Simulation summary

r²SCAN+rVV10 run on (111) CaF₂, reaction Ca* + 2 F* + HNMe2(g) → Ca vacancy + CaF(NMe2)(g) + HF(g) at a top Ca atom (originally bonded to 7 F), A = 1.52 nm² per surface cell (remark: this method missed its lab check on which materials etch) finished: overall reaction energy per atom removed = 8.21 eV
r²SCAN on HSE06 geometries run on monoclinic hafnium(IV) oxide, missing oxygen atom neighboring niobium incorporated on the hafnium sublattice, charge -1, spin 1, on the O site with 4 Hf at a mean 2.20 Å, about C1 symmetry, nucleus: O with 3 Hf at 2.04 to 2.13 Å, 3.52 Å from the atom with the most spin (remark: the sign means little, as η is near 1) finished: CQ(¹⁷O) = 0.62 MHz
RPBE//r²SCAN+rVV10 run on pristine Nb(110) surface, etch step CF4(g) → CF (on 3 Nb) + 3 F (each on 3 Nb) (CF4 breaking its C-F bond), A = 1.23 nm² per surface cell (remark: not checked against measurements) finished: energy of adsorption before the reaction step (negative if bound) = 0.10 eV, reaction energy referenced to the separated reactants = -5.70 eV
r2SCAN run on non-crystalline Ga-Zn oxide of metal composition Ga:Zn = 1:2, O atom (bonded to 2 Ga and 1 Zn; to 2 Ga and 2 Zn without the defect; 2.97 Å from the defect) at an O vacancy (charge 0; the missing O was bonded to 3 Ga and 1 Zn; nearest metals Ga at 1.6 Å, Ga at 1.7 Å, Ga at 2.1 Å, Zn at 2.4 Å and Ga at 3.1 Å) (remark: such values missed their lab check; a learned potential made the glass) finished: ¹⁷O NMR quadrupolar coupling parameter C_Q = 5.00 MHz, quadrupole asymmetry parameter η = 0.23
r²SCAN+rVV10 run on amorphous SiO₂ surface carrying 4.1 × 10¹⁴ OH/cm², band of the Si-O stretch of OH bonded to Si (3 modes per cell) at the reacting site before the step O-H* + O-Hf(OH)3* → (O)2Hf(OH)2* + H2O (earlier: HfCl4 binds at O-H and loses Cl as HCl, then H2O replaces the grafted group's Cl with OH, releasing HCl (three times)), A_cell = 1.5 nm² (remark: such values missed their lab check in r2SCAN+rVV10; one small patch, and a learned potential made the glass) finished: harmonic wave number of the lowest-energy mode in the band = 951 cm^-1, highest harmonic frequency in the band = 1001 cm^-1, vibrational wavenumber (harmonic, probing field normal to the surface) = 982 cm^-1, harmonic frequency ω as probed by a surface-parallel IR field = 971 cm^-1
r²SCAN+rVV10 run on Ge(111):H (1 H per top Ge), etch step (*Ge)SiF3 + HF(g) → *GeH + SiF4(g) (HF breaking the last Si-Ge back bond), 1.25 nm² slab model (remark: this method missed its lab check on barriers) finished: reaction barrier measured from the adsorbed initial state = 1.38 eV, ETS (relative to separated reactants) = 1.13 eV, ΔE‡_rev (adsorbed products → TS) = 2.43 eV
PBEsol on r²SCAN geometries run on molybdenum monocarbide (space group P6̄m2), iron incorporated on the carbon sublattice, Δμi ≤ 0 and vacancy E_f ≥ 0 as the only bounds on the rich limits, no limits from other compounds (remark: not checked against measurements) finished: solution energy of Fe under Mo-rich conditions, relative to bulk Fe = 3.99 eV, solution energy of Fe under C-rich conditions, relative to bulk Fe = 4.44 eV
HSE06 on r²SCAN+rVV10 geometries run on polar orthorhombic Hf₀.₅Zr₀.₅O₂ (space group 29) with cation-site Lu at 6.25% and compensating O vacancies on 1.56% of the O sublattice, (001) thin film, in-plane biaxial strain +2%, one Hf₁₅Zr₁₅Lu₂O₆₃ quasirandom supercell, homogeneous ferroelectric switching along the Pbcm path in which O²⁻ penetrates the cation planes finished: computed band gap Eg (at the transition state) = 4.62 eV
optB88-vdW//rev-vdW-DF2 run on reaction H2* → 2 H* on Al-terminated γ-TiAl(110) precovered with 8.8 H per nm², lateral cell area: 1.37 nm² (remark: not checked against measurements) finished: reaction energy relative to isolated adsorbed species, without coadsorbate interactions = -0.35 eV
B3LYP-D4/C-PCM run on the intermediate in the aqueous cleavage of the Si-Br bond of Si(SiH3)3-Br (a cluster model of silicon after a halogen's etch) by water, 2 further explicit waters, in pure water, associative path; at this point: adduct finished: r(Si–Br_leaving) = 2.825 Å, new-bond length d(Si–O) = 1.873 Å, ∠(new ligand–central atom–leaving group) = 179 deg
r²SCAN with semicore states run on non-crystalline Ga-Zn oxide of metal composition Ga:Zn = 1:1, O atom (bonded to 2 Ga and 1 Zn at 1.81 to 1.97 Å), no defects, quench #4 (remark: such values missed their lab check; a learned potential made the glass) finished: ¹⁷O NMR quadrupolar coupling parameter C_Q = 4.97 MHz
HSE06 on r²SCAN geometries run on a-InGaZnO₄ (cooling rate 3 K/ps), Ga atom (bonded to 4 O; 3.89 Å from the defect) at an O vacancy holding one H (charge -1; as H on metal; the missing O was bonded to 2 In and 1 Zn; nearest metals In at 1.8 Å, In at 1.9 Å, Zn at 2.2 Å, Ga at 3.3 Å and Zn at 3.5 Å) (remark: such values missed their lab check; a learned potential made the glass; it may ionize in a larger cell; metals trap two of the electrons, and in HSE06 such forms are almost never as stable as charge +1) finished: nuclear quadrupole coupling constant C_Q of ⁷¹Ga = -9.4 MHz